Calculated properties

Task: estimate the r2SCAN+rVV10 result for an isolated Mn adatom on Al(111) under 1.5% biaxial compressive strain.
Answer: shortest distance to an Al atom at the transition state of the lowest-barrier hop 2.61 Å, transition-state height above the clean surface's topmost atom, for the lowest-barrier hop 2.00 Å and absolute Hirshfeld spin moment of the adatom at the saddle point of the easiest hop 4.74 Bohr magnetons